Calculated properties

BaSrCd2Sb4 in P4mm, 1 + 1 superlattice; SG4; E_form -0.59 eV per atom
Sc2HfZrN4 in No. 123, (2+2) SL; optB88-vdW (remark: doubtful: it includes the strain energy of another functional's geometry); E_form -2.36 eV per atom
Au3GaSe4 in No. 121; r²SCAN; average volume per atom 24.9 Å^3/atom
Mg2RuCu in No. 123; r²SCAN; mean density of states in a window of roughly ±0.4 eV centred on E_F 0.448 states/eV per atom
PdPtZn2O4 in R-3m, 2 + 2 superlattice; PBEsol+DMFT; largest persistent d-electron local moment in the paramagnet 0.056 Bohr magnetons; largest instantaneous d-shell magnetic moment 0.840 Bohr magnetons; quasiparticle mass enhancement 1.029
HfRh2AsP in No. 164, (2+2) SL; r²SCAN; E_form -0.88 eV per atom
Ti3Ge in No. 223; PBEsol+DMFT; largest persistent d-electron local moment in the paramagnet 0.275 Bohr magnetons; largest instantaneous d-shell magnetic moment 1.671 Bohr magnetons; quasiparticle mass enhancement 1.288
chalcopyrite CuInS2 in No. 122; r²SCAN; calculated energy band gap 0.38 eV [measured: band gap = 1.53 eV (chalcopyrite)]
Al2SbAs in No. 65, (1+1) SL; PBEsol+D3(BJ); effective mass of electrons 0.19 mₑ
rutile VO2 in P42/mnm; WC; mean density of states in a window of roughly ±0.4 eV centred on E_F 0.559 states/eV per atom; spin polarization ratio near the Fermi energy 75.66 %; maximum local spin moment 0.898 Bohr magnetons
W4B3C3 in No. 38, (1+1) SL; PET-OMat-S (machine-learned potential); highest phonon frequency at q = 0 for the cell used in the calculation 1663 cm-1
Ga2SeS in No. 186; rev-vdW-DF2; average volume per atom 23.4 Å^3/atom